| compound | symmetry | theory | result |
|---|---|---|---|
| Pb3ZrO5 | P4/nmm | r2SCAN+rVV10 | net magnetization 0.00 Bohr magnetons per atom |
| Co12 N3 Pd4 | I4/mmm | r2SCAN meta-GGA | maximum on-site magnetic moment 2.16 μB; magnetization 1.28 T; absolute spin polarisation at the Fermi level 72 %; magnetic energy difference ΔE = E_other − EFM (lowest-energy other order) 20 meV per magnetic atom |
| Ge1 Ru1 Ti4 | P2₁/m | r2SCAN meta-GGA | volume per atom 15.4 Å^3/atom |
| C69 N4 | R3 | r2SCAN+rVV10 | ΔEf 0.05 eV atom⁻¹ |